[DFT (PBEsol)] ordered CdS0.5Se0.5 (space group Cm) (remark: doubtful: it includes the strain energy of another functional's geometry): energy relative to the Cm order with 44% unlike pairs = 1.270 meV/atom